Calculated properties

When Pca21 HfO2(210) on Cmc21 Zn2PN3(100) is calculated with r2SCAN+rVV10 with HSE06 band edges, the valence band lineup (HfO2 measured from Zn2PN3) is -1.60 eV and the conduction band lineup (HfO2 measured from Zn2PN3) is 0.23 eV.
We ran r2SCAN+rVV10 with HSE06 band edges on the La2O2S(01-11)/Cu2CdGeS4(010) interface and found that its valence band lineup (La2O2S measured from Cu2CdGeS4) is -0.59 eV and its conduction band lineup (La2O2S measured from Cu2CdGeS4) is 1.80 eV.
We ran r2SCAN+rVV10 with HSE06 band edges on the t-ZrO2(100)/ZnSnF6(01-12) interface and found that its valence band lineup (ZrO2 measured from ZnSnF6) is 4.68 eV and its conduction band lineup (ZrO2 measured from ZnSnF6) is 4.05 eV.
We ran r2SCAN+rVV10 with HSE06 band edges on the BaGeF6(01-12)/ScF3(110) interface and found that its valence band lineup (BaGeF6 measured from ScF3) is 0.34 eV and its conduction band lineup (BaGeF6 measured from ScF3) is 0.10 eV.
When the CuNbO3(110)/HgCdTe2(001) [zincblende (100)] interface is calculated with r2SCAN+rVV10 with HSE06 band edges, the valence band lineup (CuNbO3 measured from HgCdTe2) is -1.39 eV and the conduction band lineup (CuNbO3 measured from HgCdTe2) is 0.42 eV.
We ran r2SCAN+rVV10 with HSE06 band edges on the hexagonal CuI(10-10)/CaSO4(100) interface and found that its valence band lineup (CuI measured from CaSO4) is 3.58 eV and its conduction band lineup (CuI measured from CaSO4) is -2.05 eV.
When the CuInTe2(110)/InGaSb2(100) [zincblende (110)] interface is calculated with r2SCAN+rVV10 with dielectric-dependent hybrid r2SCAN band edges (remark: not checked against measurements), the valence band lineup (CuInTe2 measured from InGaSb2) is -0.31 eV and the conduction band lineup (CuInTe2 measured from InGaSb2) is 0.41 eV.
We ran r2SCAN+rVV10 with HSE06 band edges on Cmce LaOS(110) on P-3m1 Pr2O2Se(0001) (remark: 4f levels left out) and found that its valence band lineup (LaOS measured from Pr2O2Se) is 0.49 eV and its conduction band lineup (LaOS measured from Pr2O2Se) is 0.00 eV.
When the KCl(100)/tetragonal PbTiO3(100) interface is calculated with r2SCAN+rVV10 with HSE06 band edges, the valence band lineup (KCl measured from PbTiO3) is -1.53 eV and the conduction band lineup (KCl measured from PbTiO3) is 2.21 eV.
When the CuAlTe2(110)/CuGaTe2(110) interface, fit 3 is calculated with r2SCAN+rVV10 (remark: this method missed its lab check), the valence band lineup (CuAlTe2 measured from CuGaTe2) is -0.22 eV and the conduction band lineup (CuAlTe2 measured from CuGaTe2) is 0.73 eV.
We ran r2SCAN+rVV10 with HSE06 band edges on the SnO(001)/CdP2(100) interface and found that its valence band lineup (SnO measured from CdP2) is 0.27 eV and its conduction band lineup (SnO measured from CdP2) is -1.60 eV.
We ran r2SCAN+rVV10 on the InAs(110)/CdSnAs2(110) interface (remark: not checked against measurements) and found that its valence band lineup (InAs measured from CdSnAs2) is -0.02 eV and its conduction band lineup (InAs measured from CdSnAs2) is 0.00 eV.
When the GaAs(100)/GaP(100) interface, fit 2 is calculated with r2SCAN+rVV10, the valence band lineup (GaAs measured from GaP) is 0.46 eV.
When the Ag2O(100)/SrHBr(001) interface is calculated with r2SCAN+rVV10 with HSE06 band edges, the valence band lineup (Ag2O measured from SrHBr) is 1.44 eV and the conduction band lineup (Ag2O measured from SrHBr) is -2.31 eV.
We ran r2SCAN+rVV10 with HSE06 band edges on the NdOBr(001)/Lu2O3(110) interface (remark: 4f levels left out) and found that its valence band lineup (NdOBr measured from Lu2O3) is -1.75 eV and its conduction band lineup (NdOBr measured from Lu2O3) is -1.98 eV.
When the CdSnP2(100)/CaZrO3(010) interface is calculated with r2SCAN+rVV10 with HSE06 band edges, the valence band lineup (CdSnP2 measured from CaZrO3) is 2.79 eV and the conduction band lineup (CdSnP2 measured from CaZrO3) is -1.65 eV.
We ran r2SCAN+rVV10 on I-42d ZnSnP2(110) on P-4m2 AlInP2(100) [zincblende (110)] (remark: not checked against measurements) and found that its valence band lineup (ZnSnP2 measured from AlInP2) is 0.31 eV and its conduction band lineup (ZnSnP2 measured from AlInP2) is -0.20 eV.
When the La2O2Te(102)/cubic PbTiO3(100) interface is calculated with r2SCAN+rVV10 with HSE06 band edges, the valence band lineup (La2O2Te measured from PbTiO3) is 1.76 eV and the conduction band lineup (La2O2Te measured from PbTiO3) is 1.67 eV.
We ran r2SCAN+rVV10 on F-43m AlAs(110) on P-4m2 AlGaAs2(100) [zincblende (110)], fit 3 (remark: this method missed its lab check) and found that its valence band lineup (AlAs measured from AlGaAs2) is -0.25 eV and its conduction band lineup (AlAs measured from AlGaAs2) is 0.05 eV.
We ran r2SCAN+rVV10 on the AgGaSe2(101)/CdGeAs2(101) interface, fit 2 (remark: this method missed its lab check) and found that its valence band lineup (AgGaSe2 measured from CdGeAs2) is -0.85 eV and its conduction band lineup (AgGaSe2 measured from CdGeAs2) is -0.15 eV.
We ran r2SCAN+rVV10 with HSE06 band edges on I23 Bi12SiO20(100) on I4/mmm Sr4As2O(001) and found that its valence band lineup (Bi12SiO20 measured from Sr4As2O) is -2.73 eV.
When the Cu2GeSe3(010)/La2Hf2O7(110) interface is calculated with r2SCAN+rVV10 with HSE06 band edges, the valence band lineup (Cu2GeSe3 measured from La2Hf2O7) is 2.40 eV and the conduction band lineup (Cu2GeSe3 measured from La2Hf2O7) is -3.02 eV.
We ran r2SCAN+rVV10 with HSE06 band edges on the MgS(100)/Cs2Se3(010) interface and found that its valence band lineup (MgS measured from Cs2Se3) is -0.59 eV and its conduction band lineup (MgS measured from Cs2Se3) is 1.61 eV.
We ran r2SCAN+rVV10 with HSE06 band edges on the SrZn2As2(0001)/Cu2ZnSiS4(010) interface and found that its valence band lineup (SrZn2As2 measured from Cu2ZnSiS4) is 1.17 eV and its conduction band lineup (SrZn2As2 measured from Cu2ZnSiS4) is -0.44 eV.
We ran r2SCAN+rVV10 with HSE06 band edges on the GeSe(100)/Ba2NF(10-11) interface and found that its valence band lineup (GeSe measured from Ba2NF) is -0.60 eV and its conduction band lineup (GeSe measured from Ba2NF) is -1.11 eV.
When the WSe2(0001)/Cu2ZnGeSe4(001) interface is calculated with r2SCAN+rVV10 with HSE06 band edges, the valence band lineup (WSe2 measured from Cu2ZnGeSe4) is -0.35 eV and the conduction band lineup (WSe2 measured from Cu2ZnGeSe4) is 0.27 eV.
We ran r2SCAN+rVV10 on F-43m AlSb(110) on F-43m GaSb(110) and found that its valence band lineup (AlSb measured from GaSb) is -0.40 eV. In experiments on the interface of GaSb with AlSb, the valence band offset is 0.4 eV (GaSb's edge is the higher, 300 K).
We ran r2SCAN+rVV10 with HSE06 band edges on the SrSe(100)/Lu2Ti2O7(100) interface and found that its valence band lineup (SrSe measured from Lu2Ti2O7) is 1.44 eV and its conduction band lineup (SrSe measured from Lu2Ti2O7) is 0.11 eV.
We ran r2SCAN+rVV10 with HSE06 band edges on the cubic CdS(110)/Rb2O(111) interface and found that its valence band lineup (CdS measured from Rb2O) is -1.70 eV and its conduction band lineup (CdS measured from Rb2O) is -2.34 eV.
We ran r2SCAN+rVV10 with HSE06 band edges on Fm-3m RbCl(100) on Immm RbO(011) and found that its valence band lineup (RbCl measured from RbO) is -3.76 eV and its conduction band lineup (RbCl measured from RbO) is -0.96 eV.
When the cubic GeTe(111)/BaTiF6(11-20) interface is calculated with r2SCAN+rVV10 with HSE06 band edges, the valence band lineup (GeTe measured from BaTiF6) is 6.20 eV and the conduction band lineup (GeTe measured from BaTiF6) is -0.15 eV.
We ran r2SCAN+rVV10 with HSE06 band edges on R-3m YOF(0001) on Pnma Ca2Ge(100) and found that its valence band lineup (YOF measured from Ca2Ge) is -5.96 eV and its conduction band lineup (YOF measured from Ca2Ge) is 0.00 eV.